1. bixbyite In₂O₃ in Ia-3, cubic, substitutional nitrogen impurity at the oxygen site, charge +2, spin 1/2, about C1 symmetry, nucleus: In with 5 O at 2.14 to 2.19 Å and 1 N at 2.29 Å, 2.29 Å from the atom with the most spin: DD-PBE0 on HSE06 geometries NQCC of ¹¹⁵In 125 MHz, atomic spin population (Voronoi partitioning) -0.002 electrons